When YbBiO2 (R-3m) is calculated with PBEsol, the E_form is -2.06 eV per atom.
We ran PBEsol on Lu₂SiZn₃ (Fmmm, #69) and found that its average volume per atom is 17.7 Å³/atom.
We ran PET-OMat-S (machine-learned potential) on Au₄FeMnPd₃ (P1̄, #2) (100% unlike-species pairs, P1̄ ordering) and found that its E_form is -0.13 eV per atom.
When ε-Ag3Sn (Pmmn) (+2% biaxial strain in the (100) plane) is calculated with rMS-RPBEl (remark: doubtful), the DOS within ~0.2 eV of E_F is 0.285 states/eV per atom.
We ran SevenNet-l3i5 (machine-learned potential) on ordered CuCo₂Sn₀.₇₅Si₀.₂₅ (R3̄m, #166) (remark: without LO-TO splitting) and found that its highest optical phonon frequency at Γ is 358 cm^-1.
We ran r2SCAN on Ta2TiWCo8 (P-4m2) (at 8 GPa) and found that its dilatation ΔV/V is -3.307 %.
When Al₆IrNb₄Rh (P3̄m1, #164) is calculated with vdW-DF-cx, the DOS within ~0.4 eV of E_F is 0.560 states/eV per atom.
When Sr3Mg2Ag2Bi4 (P-3m1) (-1.2% biaxial strain in the (0001) plane) is calculated with PET-OMat-S (machine-learned potential), the total energy per atom referenced to zero strain is 2.576 meV per atom and the average in-plane stress (tensile positive) is -1.083 GPa.